Computed values

r²SCAN on HSE06 geometries run on rutile SnO2 (P42/mnm), Ir on Sn's site, charge +1, spin 1, about D2h symmetry, nucleus: Sn with 6 O at 2.05 to 2.09 Å, 3.21 Å from the atom with the most spin, mean of 2 alike (remark: the isotropic part lacks core polarization) finished: isotropic ¹¹⁹Sn hyperfine coupling a = 85.8 MHz, axial ¹¹⁹Sn hyperfine coupling b (A∥ = a + 2b) = 0.81 MHz